{"formula": "SrGdCuTe2Se", "sg": "No. 63", "xc": "r2SCAN+rVV10", "electron density of states mass [m_e]": 0.65, "effective density of conduction states at 300 K [per cm³]": 1.3e+19, "distance to the next conduction band of its spin [eV]": 0.50, "hole mass [m_e]": 0.60, "hole density of states mass [m_e]": 0.89, "effective density of valence states at 300 K [per cm³]": 2.1e+19}
{"formula": "LiAg2InCl6", "sg": "R3", "xc": "DFT-r2SCAN", "electron density of states mass [m_e]": 0.45, "effective density of conduction states at 300 K [per cm³]": 7.7e+18, "distance to the next conduction band [eV]": 1.64, "hole mass [m_e]": 5.0, "hole density of states mass [m_e]": 6.9, "effective density of valence states at 300 K [per cm³]": 4.5e+20}
{"formula": "RbCoAsO4", "sg": "No. 148", "xc": "r2SCAN+U", "electron density of states mass [m_e]": 0.44, "effective density of conduction states at 300 K [per cm³]": 7.4e+18, "distance to the next conduction band of its spin [eV]": 0.34, "hole mass [m_e]": 12, "hole density of states mass [m_e]": 11, "effective density of valence states at 300 K [per cm³]": 8.7e+20}
{"formula": "CaGd4O7", "sg": "No. 2", "xc": "DFT-r2SCAN", "electron density of states mass [m_e]": 0.81, "effective density of conduction states at 300 K [per cm³]": 1.8e+19, "distance to the next conduction band of its spin [eV]": 0.12, "distance to the conduction bottom of the other spin [eV]": 0.04, "hole mass [m_e]": 12, "hole density of states mass [m_e]": 4.7}
{"formula": "K2Li2CeSe4", "sg": "No. 12", "xc": "r2SCAN+rVV10", "electron density of states mass [m_e]": 30, "effective density of conduction states at 300 K [per cm³]": 4.1e+21, "distance to the next conduction band [eV]": 0.00, "hole mass [m_e]": 2.3, "hole density of states mass [m_e]": 3.1, "effective density of valence states at 300 K [per cm³]": 1.4e+20}
{"formula": "Mn3Cr3W2O16", "sg": "P1", "xc": "r2SCAN+U", "electron density of states mass [m_e]": 7.4, "effective density of conduction states at 300 K [per cm³]": 5e+20, "distance to the next conduction band of its spin [eV]": 0.00, "distance to the conduction bottom of the other spin [eV]": 0.77, "hole mass [m_e]": 2.1, "hole density of states mass [m_e]": 2.2}
{"formula": "CaTeO3", "sg": "P21/c", "xc": "DFT-r2SCAN", "electron density of states mass [m_e]": 3.0, "effective density of conduction states at 300 K [per cm³]": 1.3e+20, "distance to the next conduction band [eV]": 0.00, "hole mass [m_e]": 5.3, "hole density of states mass [m_e]": 4.3, "effective density of valence states at 300 K [per cm³]": 2.2e+20}
{"formula": "Ba2SmInS5", "sg": "No. 36", "xc": "r2SCAN+rVV10", "electron density of states mass [m_e]": 0.36, "effective density of conduction states at 300 K [per cm³]": 5.4e+18, "distance to the next conduction band [eV]": 0.31, "hole mass [m_e]": 1.2, "hole density of states mass [m_e]": 1.5, "effective density of valence states at 300 K [per cm³]": 4.8e+19}
{"formula": "Dion–Jacobson RbLaNb2O7", "sg": "No. 123", "xc": "DFT-r2SCAN", "electron density of states mass [m_e]": 1.4, "effective density of conduction states at 300 K [per cm³]": 4.4e+19, "distance to the next conduction band [eV]": 0.03, "hole mass [m_e]": 3.0, "hole density of states mass [m_e]": 6.2, "effective density of valence states at 300 K [per cm³]": 3.8e+20}
{"formula": "Rb3NaCr2Br9", "sg": "No. 164", "xc": "r2SCAN+U+rVV10", "electron density of states mass [m_e]": 0.50, "effective density of conduction states at 300 K [per cm³]": 9e+18, "distance to the next conduction band of its spin [eV]": 0.20, "distance to the conduction bottom of the other spin [eV]": 2.36, "hole mass [m_e]": 2.1, "hole density of states mass [m_e]": 3.7}
{"formula": "LaBiF6", "sg": "No. 38", "xc": "DFT-r2SCAN", "electron density of states mass [m_e]": 1.4, "effective density of conduction states at 300 K [per cm³]": 4.3e+19, "distance to the next conduction band [eV]": 0.51, "hole mass [m_e]": 2.4, "hole density of states mass [m_e]": 5.1, "effective density of valence states at 300 K [per cm³]": 2.9e+20}
{"formula": "C18H18S4", "sg": "No. 14", "xc": "r2SCAN+rVV10", "electron density of states mass [m_e]": 6.9, "effective density of conduction states at 300 K [per cm³]": 4.6e+20, "distance to the next conduction band [eV]": 0.00, "hole mass [m_e]": 6.9, "hole density of states mass [m_e]": 13, "effective density of valence states at 300 K [per cm³]": 1.1e+21}
{"formula": "Sr2HfVO6", "sg": "C2/m", "xc": "r2SCAN+U", "electron density of states mass [m_e]": 2.1, "effective density of conduction states at 300 K [per cm³]": 7.9e+19, "distance to the next conduction band of its spin [eV]": 0.11, "hole mass [m_e]": 8.6, "hole density of states mass [m_e]": 19, "effective density of valence states at 300 K [per cm³]": 2e+21}
{"formula": "Na4Y3CrS8", "sg": "No. 166", "xc": "DFT-r2SCAN", "electron density of states mass [m_e]": 1.1, "effective density of conduction states at 300 K [per cm³]": 3.1e+19, "distance to the next conduction band of its spin [eV]": 0.26, "hole mass [m_e]": 1.3, "hole density of states mass [m_e]": 2.3, "effective density of valence states at 300 K [per cm³]": 9e+19}
{"formula": "Cs5Au4Br", "sg": "No. 71", "xc": "DFT-r2SCAN", "electron density of states mass [m_e]": 1.2, "effective density of conduction states at 300 K [per cm³]": 3.5e+19, "distance to the next conduction band [eV]": 0.09, "hole mass [m_e]": 1.1, "hole density of states mass [m_e]": 2.0, "effective density of valence states at 300 K [per cm³]": 7e+19}
{"formula": "FrSbTeO6", "sg": "Imma", "xc": "DFT-r2SCAN", "electron density of states mass [m_e]": 0.27, "effective density of conduction states at 300 K [per cm³]": 3.5e+18, "distance to the next conduction band [eV]": 4.38, "hole mass [m_e]": 2.7, "hole density of states mass [m_e]": 5.4, "effective density of valence states at 300 K [per cm³]": 3.1e+20}
{"formula": "Rb3SmDy2Se6", "sg": "No. 12", "xc": "r2SCAN+rVV10", "electron density of states mass [m_e]": 1.3, "effective density of conduction states at 300 K [per cm³]": 3.8e+19, "distance to the next conduction band [eV]": 0.35, "hole mass [m_e]": 0.72, "hole density of states mass [m_e]": 1.4, "effective density of valence states at 300 K [per cm³]": 4.3e+19}
{"formula": "C7H6ClFN2S", "sg": "No. 2", "xc": "r2SCAN+rVV10", "electron density of states mass [m_e]": 5.8, "effective density of conduction states at 300 K [per cm³]": 3.5e+20, "distance to the next conduction band [eV]": 0.10, "hole mass [m_e]": 7.4, "hole density of states mass [m_e]": 10, "effective density of valence states at 300 K [per cm³]": 8.3e+20}
{"formula": "SrLaCuOsO6", "sg": "No. 1", "xc": "DFT-r2SCAN", "electron density of states mass [m_e]": 7.4, "effective density of conduction states at 300 K [per cm³]": 5e+20, "distance to the next conduction band of its spin [eV]": 0.54, "hole mass [m_e]": 3.1, "hole density of states mass [m_e]": 4.7, "effective density of valence states at 300 K [per cm³]": 2.5e+20}
{"formula": "Rb2LiLa(BO3)2", "sg": "No. 14", "xc": "DFT-r2SCAN", "electron density of states mass [m_e]": 0.60, "effective density of conduction states at 300 K [per cm³]": 1.2e+19, "distance to the next conduction band [eV]": 0.56, "hole mass [m_e]": 3.8, "hole density of states mass [m_e]": 4.4, "effective density of valence states at 300 K [per cm³]": 2.3e+20}
{"formula": "BeSeO3·H2O", "sg": "No. 19", "xc": "DFT-r2SCAN", "electron density of states mass [m_e]": 3.1, "effective density of conduction states at 300 K [per cm³]": 1.4e+20, "distance to the next conduction band [eV]": 0.00, "hole mass [m_e]": 5.2, "hole density of states mass [m_e]": 4.8, "effective density of valence states at 300 K [per cm³]": 2.6e+20}
{"formula": "CsNaNpTe3", "sg": "No. 11", "xc": "r2SCAN+rVV10", "electron density of states mass [m_e]": 12, "effective density of conduction states at 300 K [per cm³]": 1e+21, "distance to the next conduction band of its spin [eV]": 0.06, "hole mass [m_e]": 3.0, "hole density of states mass [m_e]": 4.6, "effective density of valence states at 300 K [per cm³]": 2.5e+20}
{"formula": "Rb2HgSe", "sg": "No. 225", "xc": "r2SCAN+rVV10", "electron density of states mass [m_e]": 1.9, "effective density of conduction states at 300 K [per cm³]": 6.4e+19, "distance to the next conduction band [eV]": 1.10, "hole mass [m_e]": 1.0, "hole density of states mass [m_e]": 3.6, "effective density of valence states at 300 K [per cm³]": 1.7e+20}
{"formula": "lithium imide", "sg": "No. 62", "xc": "DFT-r2SCAN", "electron density of states mass [m_e]": 0.57, "effective density of conduction states at 300 K [per cm³]": 1.1e+19, "distance to the next conduction band [eV]": 1.58, "hole mass [m_e]": 1.7, "hole density of states mass [m_e]": 4.0, "effective density of valence states at 300 K [per cm³]": 2e+20}
{"formula": "RbAg2AsO4", "sg": "I-42m", "xc": "DFT-r2SCAN", "electron density of states mass [m_e]": 0.32, "effective density of conduction states at 300 K [per cm³]": 4.6e+18, "distance to the next conduction band [eV]": 4.46, "hole mass [m_e]": 1.4, "hole density of states mass [m_e]": 1.4, "effective density of valence states at 300 K [per cm³]": 4.2e+19}
{"formula": "FrPt(SO4)2", "sg": "No. 2", "xc": "DFT-r2SCAN", "electron density of states mass [m_e]": 10, "effective density of conduction states at 300 K [per cm³]": 8e+20, "distance to the next conduction band of its spin [eV]": 2.86, "hole mass [m_e]": 5.7, "hole density of states mass [m_e]": 6.9, "effective density of valence states at 300 K [per cm³]": 4.6e+20}
{"formula": "Cs2PtI4", "sg": "No. 139", "xc": "r2SCAN+rVV10", "electron density of states mass [m_e]": 2.2, "effective density of conduction states at 300 K [per cm³]": 8e+19, "distance to the next conduction band [eV]": 2.85, "hole mass [m_e]": 4.1, "hole density of states mass [m_e]": 5.4, "effective density of valence states at 300 K [per cm³]": 3.1e+20}
{"formula": "vanadium oxydifluoride", "sg": "No. 1", "xc": "r2SCAN+U", "electron density of states mass [m_e]": 11, "effective density of conduction states at 300 K [per cm³]": 9.1e+20, "distance to the next conduction band of its spin [eV]": 0.26, "distance to the conduction bottom of the other spin [eV]": 0.39, "hole mass [m_e]": 10, "hole density of states mass [m_e]": 7.7}
{"formula": "Ba3ScBi3", "sg": "No. 14", "xc": "r2SCAN+rVV10", "electron density of states mass [m_e]": 3.9, "effective density of conduction states at 300 K [per cm³]": 1.9e+20, "distance to the next conduction band [eV]": 0.00, "hole mass [m_e]": 1.4, "hole density of states mass [m_e]": 2.2, "effective density of valence states at 300 K [per cm³]": 8.1e+19}
{"formula": "HgRuF6", "sg": "P-1", "xc": "DFT-r2SCAN", "electron density of states mass [m_e]": 1.8, "effective density of conduction states at 300 K [per cm³]": 6e+19, "distance to the next conduction band of its spin [eV]": 0.30, "distance to the conduction bottom of the other spin [eV]": 0.97, "hole mass [m_e]": 6.2, "hole density of states mass [m_e]": 5.3}
{"formula": "SrS2O6", "sg": "R3", "xc": "r2SCAN+rVV10", "electron density of states mass [m_e]": 1.3, "effective density of conduction states at 300 K [per cm³]": 3.7e+19, "distance to the next conduction band [eV]": 0.81, "hole mass [m_e]": 2.6, "hole density of states mass [m_e]": 5.7, "effective density of valence states at 300 K [per cm³]": 3.4e+20}
{"formula": "Ac3MnGa2O9", "sg": "C2/m", "xc": "r2SCAN+U", "electron density of states mass [m_e]": 0.79, "effective density of conduction states at 300 K [per cm³]": 1.8e+19, "distance to the next conduction band of its spin [eV]": 3.92, "distance to the conduction bottom of the other spin [eV]": 1.97, "hole mass [m_e]": 1.0, "hole density of states mass [m_e]": 0.78}